First-principles data

PBEsol ΔSCF on r2SCAN+rVV10 geometries run on surface-hydroxylated m-ZrO2(-111) (4.5 OH_br/nm²), surface Zr atom (bonded to 6 O, and to Cl of the adsorbate; 1.2 Å below the adsorbate-free surface's top heavy atom) beside reacted SiH2Cl2 (split into SiH2 (on O) and 2 × Cl (on Zr)), θ = 0.75 nm⁻² (remark: its lab check passed, but had no case like this; other products may be lower; less sure for a transition metal in a compound) finished: core-level Zr 3d5/2 binding-energy shift (relative to the substrate's own line) = 0.17 eV